We ran LAK on r²SCAN geometries on a Ga atom (bonded to 4 O; 3.38 Å from the defect) at interstitial H (charge +1; as a hydroxyl; nearest metals Ga at 2.3 Å, Ga at 2.3 Å, Zn at 2.5 Å, In at 2.9 Å and In at 3.0 Å) in amorphous InGaZnO4 of low density (5.53 g/cm³) (remark: such values missed their lab check; a learned potential made the glass; includes a lasting rearrangement of the glass) and found that its nuclear quadrupole coupling constant C_Q of ⁷¹Ga is 37.8 MHz.